At the DFT-r2SCAN level, Ga3Rh2RuSc3 (P-62m) shows a V/N of 16.4 Å³/atom.
According to DFT-HSE06, Pd2CaP4 (I4/mmm) (on the lattice of BaPd2P4) has a theoretical band gap of 0.00 eV.
At the DFT-PBEsol level, ordered Ti0.5Zr0.5 (P21/m) (on the lattice of TiTa) (remark: doubtful: a control may not isolate what it is meant to, or may not be quite as described) shows a density of states N(E) averaged over approximately E_F ± 0.2 eV of 1.236 states/eV per atom, a Drude plasma energy ħω_p averaged over directions of 4.447 eV and a ρ_0λ averaged over transport directions of 9.061 10⁻¹⁶ Ω m².
According to M06-2X, MoLaN3 (Ama2) (on the lattice of YMoN3) has a theoretical band gap of 4.87 eV.